First-principles data

PET-OMAD-S (machine-learned potential) gives N4 Ta3 W1 in P-6m2, hexagonal a ΔH_f of -1.1 eV per atom.
DFT (r2SCAN) gives Cu1 K1 Nb2 O6 in R32, rhombohedral a ΔH_f of -2.4 eV per atom.
DFT (LDA) predicts that Ba2 O6 Sn1 Ti1 in Fm-3m, cubic has a ΔH_f of -3.1 eV per atom.
r2SCAN+D4 predicts that Be1 S1 Se2 Zn2 in P3m1, trigonal (remark: doubtful: it includes the strain energy of another functional's geometry) has a ΔH_f of -0.9 eV per atom.
DFT-PBEsol predicts that Bi2 Si1 Zn1 in I-42d, tetragonal has a ΔH_f of 0.2 eV per atom.
revPBE predicts that rutile vanadium(IV) oxide in P4_2/mnm, tetragonal (remark: doubtful: it includes the strain energy of another functional's geometry) has a ΔH_f of -2.2 eV per atom. When VO2 (P42/mnm) is measured, the formation enthalpy is -713 kJ/mol (tetragonal).
PET-OMat-S (machine-learned potential) predicts that Se4 Sn1 Zr1 in P2/m, monoclinic (remark: doubtful: it includes the strain energy of another functional's geometry) has a ΔH_f of -0.8 eV per atom.
DFT-PBE gives cooperite (platinous sulfide) a ΔH_f of -0.4 eV per atom. Measurements on it find a formation enthalpy of -83.7 kJ/mol (powder, 298 K).